According to PBEsol ΔSCF on r2SCAN+rVV10 geometries, a surface Ti atom (bonded to 6 Si, and to 2 O of the adsorbate; 0.1 Å above the adsorbate-free surface's top heavy atom) beside intact adsorbed RuO4 on bare TiSi<sub>2</sub> (001) substrate (C54 phase) (areal coverage of 0.64 per square nanometer) (remark: its lab check passed, but had no case like this; the thin slab distorts; the surface is metastable, as it has a lower form; partly dissociated, with a bond stretched by over 18%; at best metastable, as a reacted form is lower; a bond of the surface opens) has a Ti 2p3/2 BE shift from the substrate signal of 0.96 eV.
At the r2SCAN+rVV10 level, the reaction [C5H7O2]* + Zr(NMe2)4 → NMe2* + [C5H7O2]Zr(NMe2)3* (Zr(NMe2)4 = tetrakis(dimethylamido)zirconium) at a full inhibitor layer of acetylacetone (enol) (bound by Hacac → C5H7O2* + ½ H2; 2.7 per nm²) on pristine W(110) (in-plane cell area 1.48 nm²) (remark: not checked against measurements) shows an adsorbed-product state energy with respect to the isolated reactants of 0.64 eV.